When Cu2Li7N3 (space group R-3m, #166) is calculated with an independent-particle absorption spectrum (r²SCAN+rVV10, shifted to HSE06's gap), the calculated optical absorption edge minus bandgap is 0.68 eV, the birefringence at a wavelength of 589 nm is 1.076 and the refractive index at 589 nm is 2.94. When a CuInSe4Sn(001) slab (space group I-4, #82) is calculated with DFT (r2SCAN), the surface formation energy is 0.48 J/m². We ran DFT (r2SCAN) on HfSiV (space group P4/nmm, #129) and found that its enthalpy of formation is -0.78 eV atom⁻¹. We ran evGW0 on β-Ca2SiO4 (space group P21/c) and found that its calculated band gap is 8.22 eV. We ran Boltzmann equation in PET-MAD, on a structure that the potential relaxed and DFT didn't on CHf2N4 (space group P-3m1, #164) (temperature: 300) and found that its MLIP-BTE ⟨κ_lat⟩ at room temperature is 4.51 W m-1 K-1, its BTE-calculated κ_latt in the direction of easiest heat flow at room temperature (ML interatomic potential) is 4.62 W m-1 K-1, its LTC in the most thermally resistive direction at room temperature from the phonon Boltzmann equation with MLIP force constants is 4.28 W m-1 K-1, its κL,max/κL,min at room temperature (MLIP, BTE) is 1.08, its directionally averaged lattice thermal conductivity κL of the isotopically pure crystal at room temperature from the phonon BTE with an ML potential is 4.54 W m-1 K-1 and its mean ratio of phonon linewidth to phonon frequency at room temperature from the Boltzmann equation with MLIP force constants is 3.29 %. When NaTi2O4 (space group Pnma) is calculated with DFT (r2SCAN), the calculated band gap is 0.00 eV. We ran hybrid DFT (HSE06) on GaSiTe (space group R-3m, #166) and found that its calculated band gap is 1.17 eV. We ran r²SCAN+U on Mn7SiO12 (space group I41/acd) and found that its maximum on-site magnetic moment is 4.21 μB, its net magnetization is 1.61 T and its energy gain of the FM state over the most stable alternative spin configuration is 17 meV per magnetic atom.